Calculated properties

r2SCAN shifted to the HSE06 gap run on BaP2TeS8 (space group R-3) finished: calculated optical absorption onset relative to Eg = 0.08 eV, direct absorption edge (α = 10 μm⁻¹) = 2.00 eV, α_direct at λ = 589 nm = 22 per μm, ideal solar cell efficiency for a 0.5 μm thick absorber with direct absorption only = 22.2 %
r2SCAN+rVV10 run on C₈H₆O₅Zn (space group C2/c) finished: electron effective mass along a direction 6° from [100] = 9.1 mₑ, effective electron mass in the b direction = 12 mₑ, electron effective mass along a direction 6° from the reciprocal axis c* = 16 mₑ